Crystal  Space group  Case  Theory  Remark  Result
La₂Pd₄AgSi₃  P-4m2, No. 115  Li incorporated on the Pd sublattice (Li_Pd) (site 2 of 3), site fraction 1/16  HSE06  -  energy of substitution 1.37 eV
Sr₃NBi  P6₃/mmc, No. 194  -  r2SCAN  -  lattice parameter a 7.330 Å; cell parameter along the c axis 6.376 Å; crystal density 5.439 g/cm³; nearest-neighbor distance averaged over all atoms 2.749 Å; minimum interatomic distance 2.519 Å
ordered In₀.₂₅Ga₀.₇₅Se  P2/m, No. 10  nanosheet, 2 ML  r²SCAN+D4  -  conduction band minimum below the vacuum level 3.95 eV
V₂MoRu₃  P4/mmm, No. 123  neutral vanadium on the Ru site (14-fold site), 24-atom supercell  PBEsol  -  electronic DOS in a window of about ±0.4 eV centered on the Fermi energy 0.868 states/eV per atom
GaAl₃BAs₅  Imm2, No. 44  -  PBEsol  without LO-TO splitting  highest optical phonon frequency at Γ 564 cm⁻¹
Ti₃VSi₈  C2, No. 5  Al incorporated on the Si sublattice (Al_Si) (site 5 of 6), site fraction 1/24  PBEsol  -  electronic DOS in a window of about ±0.4 eV centered on the Fermi energy 0.363 states/eV per atom
Hf₃S₄Te₂  P3m1, No. 156  neutral Hf vacancy defect (Vac_Hf) (site 1 of 3), 36-atom supercell  r²SCAN+D3(BJ)  doubtful: the cell, or its vacuum, may be too small for this result  electronic DOS in a window of about ±0.4 eV centered on the Fermi energy 0.154 states/eV per atom
Sr₈BiSb₂AsBr₄  Pm, No. 6  -  HSE06  -  calculated band gap 1.41 eV
Nb₂WSeS₅  Cm, No. 8  -  r²SCAN+D3(BJ)  -  electronic DOS in a window of about ±0.4 eV centered on the Fermi energy 0.320 states/eV per atom
ordered In₀.₁₂₅Al₀.₈₇₅P₀.₃₇₅As₀.₆₂₅  Cm, No. 8  neutral P vacancy defect (Vac_P) (next to 2 Al and 2 In), 48-atom supercell  r²SCAN+D3(BJ)  doubtful  net spin magnetic moment per cell 0.333 μB; maximum local spin moment 0.038 μB
Y3PtZn3Si2  P-62m  (10-10) surface, 5.9 Å film  HSE06  -  calculated band gap 0.00 eV
D03 Fe3Ga  Fm-3m  Cr substituting for Fe (next to 8 Fe), 1 in 24  r²SCAN+rVV10  -  energy of substitution 1.11 eV
Ta₅Nb₄Pt  -  (110) surface slab, ~9 Å thick ({110} of the parent cubic lattice), outermost Nb replaced by Zr  r2SCAN  -  electronic DOS in a window of about ±0.2 eV centered on the Fermi energy 1.175 states/eV per atom
Ti2InAl  P4/mmm  (110) surface, 8.1 Å film  r2SCAN  -  work function φ 4.13 eV
TiW  I4/mmm, No. 139  Hf incorporated on the Ti sublattice (Hf_Ti) (14-fold site), site fraction 1/16  PBEsol  -  energy of substitution 0.37 eV
ZrCoZn4  Pmma  -  LDA  doubtful: it includes the strain energy of another functional's geometry  ΔHf -0.23 eV atom⁻¹